Compound & Case & Method & Remark & IIR per cell (E ⊥ surface) [km/mol] \\
\hline
α-cristobalite SiO2(101) with 4.9 single silanols per nm² & band of the rock of CH3 bonded to N (the 3rd highest in wavenumber of 4 such; 2 modes per cell) at the reacting site after the step Hf-O-H* + SiH(NMe2)3 → Hf-O-SiH(NMe2)2* + HNMe2 (earlier: HfCl4 binds at O-H and loses Cl as HCl, then H2O replaces the grafted group's Cl with OH, releasing HCl (three times)), 1.6 nm² cell & r²SCAN+rVV10 & not checked against measurements; the product may have lower forms & 0.0 \\